First-principles data

## ZnInGaO4 (R3m), Co on In's site, ordered model, neutral, 1e20 defects/cm³
r²SCAN + T-matrix and Boltzmann transport results
remark: this method missed its lab check; the real, disordered material conducts heat much less well
mean inverse phonon lifetime at 0.5 THz from the defect mass difference alone: 0.0036 ns⁻¹
mean inverse phonon lifetime at 1 THz from the defect mass difference alone: 0.053 ns⁻¹
mean inverse phonon lifetime at 1.5 THz from the defect mass difference alone: 0.28 ns⁻¹
mean inverse phonon lifetime at 2 THz from the defect mass difference alone: 0.70 ns⁻¹
mean inverse phonon lifetime at 3 THz from the defect mass difference alone: 11 ns⁻¹
mean inverse phonon lifetime at 4 THz from the defect mass difference alone: 14 ns⁻¹

## gallium(III) nitride, K_Ga defect, charge -2, no free-carrier scattering, 1e20 defects/cm³
HSE06 (partly with r²SCAN force constants) + T-matrix and Boltzmann transport results
remark: the same calculation in r2SCAN missed its lab check on dopants that give free carriers
mean inverse phonon lifetime at 1 THz from the defect mass difference alone: 0.0082 ns⁻¹
mean inverse phonon lifetime at 1.5 THz from the defect mass difference alone: 0.041 ns⁻¹
mean inverse phonon lifetime at 2 THz from the defect mass difference alone: 0.13 ns⁻¹
mean inverse phonon lifetime at 3 THz from the defect mass difference alone: 0.69 ns⁻¹
mean inverse phonon lifetime at 4 THz from the defect mass difference alone: 2.7 ns⁻¹
mean inverse phonon lifetime at 6 THz from the defect mass difference alone: 23 ns⁻¹

## 3C-silicon carbide, Mg_Si defect, charge -2, no free-carrier scattering, 1e20 defects/cm³
HSE06 (partly with r²SCAN force constants) + T-matrix and Boltzmann transport results
remark: the same calculation in r2SCAN missed its lab check on dopants that give free carriers
mean inverse phonon lifetime at 2 THz from the defect mass difference alone: 0.0012 ns⁻¹
mean inverse phonon lifetime at 3 THz from the defect mass difference alone: 0.0064 ns⁻¹
mean inverse phonon lifetime at 4 THz from the defect mass difference alone: 0.022 ns⁻¹
mean inverse phonon lifetime at 6 THz from the defect mass difference alone: 0.14 ns⁻¹
mean inverse phonon lifetime at 8 THz from the defect mass difference alone: 0.77 ns⁻¹
mean inverse phonon lifetime at 12 THz from the defect mass difference alone: 4.7 ns⁻¹

## wurtzite beryllia (P63mc, No. 186), Ge_Be defect, neutral, 1e20 defects/cm³
HSE06 (partly with r²SCAN force constants) + T-matrix and Boltzmann transport results
remark: the same calculation in r2SCAN missed its lab check
mean inverse phonon lifetime at 3 THz from the defect mass difference alone: 4.1 ns⁻¹
mean inverse phonon lifetime at 4 THz from the defect mass difference alone: 24 ns⁻¹
mean inverse phonon lifetime at 6 THz from the defect mass difference alone: 390 ns⁻¹
mean inverse phonon lifetime at 8 THz from the defect mass difference alone: 100 ns⁻¹
mean inverse phonon lifetime at 12 THz from the defect mass difference alone: 51 ns⁻¹
mean inverse phonon lifetime at 16 THz from the defect mass difference alone: 73 ns⁻¹

## gallium(III) arsenide, N_As defect, neutral, 1e20 defects/cm³
r²SCAN + T-matrix and Boltzmann transport results
remark: this method missed its lab check
mean inverse phonon lifetime at 0.5 THz from the defect mass difference alone: 0.0081 ns⁻¹
mean inverse phonon lifetime at 1 THz from the defect mass difference alone: 0.14 ns⁻¹
mean inverse phonon lifetime at 1.5 THz from the defect mass difference alone: 0.80 ns⁻¹
mean inverse phonon lifetime at 2 THz from the defect mass difference alone: 4.1 ns⁻¹
mean inverse phonon lifetime at 3 THz from the defect mass difference alone: 20 ns⁻¹
mean inverse phonon lifetime at 4 THz from the defect mass difference alone: 7.0 ns⁻¹

## aluminum nitride, Mo_Al defect, charge +3, no free-carrier scattering, 1e20 defects/cm³
r²SCAN + T-matrix and Boltzmann transport results
remark: this method missed its lab check on dopants that give free carriers
mean inverse phonon lifetime at 2 THz from the defect mass difference alone: 0.95 ns⁻¹
mean inverse phonon lifetime at 3 THz from the defect mass difference alone: 7.3 ns⁻¹
mean inverse phonon lifetime at 4 THz from the defect mass difference alone: 49 ns⁻¹
mean inverse phonon lifetime at 6 THz from the defect mass difference alone: 190 ns⁻¹
mean inverse phonon lifetime at 8 THz from the defect mass difference alone: 59 ns⁻¹
mean inverse phonon lifetime at 12 THz from the defect mass difference alone: 64 ns⁻¹

## MgO (Fm-3m), P on O's site, neutral, 1 unpaired electron, 1e20 defects/cm³
HSE06 (partly with r²SCAN force constants) + T-matrix and Boltzmann transport results
remark: the same calculation in r2SCAN missed its lab check; leaves out scattering by the defect's spin or reorientation; the change in the bonds probably reaches beyond the atoms calculated
mean inverse phonon lifetime at 2 THz from the defect mass difference alone: 0.034 ns⁻¹
mean inverse phonon lifetime at 3 THz from the defect mass difference alone: 0.18 ns⁻¹
mean inverse phonon lifetime at 4 THz from the defect mass difference alone: 0.60 ns⁻¹
mean inverse phonon lifetime at 6 THz from the defect mass difference alone: 3.7 ns⁻¹
mean inverse phonon lifetime at 8 THz from the defect mass difference alone: 8.7 ns⁻¹
mean inverse phonon lifetime at 12 THz from the defect mass difference alone: 20 ns⁻¹

## α-gallia, Al_Ga defect, neutral, 1e20 defects/cm³
HSE06 (partly with r²SCAN force constants) + T-matrix and Boltzmann transport results
remark: the same calculation in r2SCAN missed its lab check
mean inverse phonon lifetime at 1.5 THz from the defect mass difference alone: 0.089 ns⁻¹
mean inverse phonon lifetime at 2 THz from the defect mass difference alone: 0.29 ns⁻¹
mean inverse phonon lifetime at 3 THz from the defect mass difference alone: 1.6 ns⁻¹
mean inverse phonon lifetime at 4 THz from the defect mass difference alone: 8.1 ns⁻¹
mean inverse phonon lifetime at 6 THz from the defect mass difference alone: 33 ns⁻¹
mean inverse phonon lifetime at 8 THz from the defect mass difference alone: 43 ns⁻¹